Computed values

In6 O12 Te1 (R-3)
functional: TASK
theoretical smallest vertical gap minus fundamental gap at the TASK level: 0.00 eV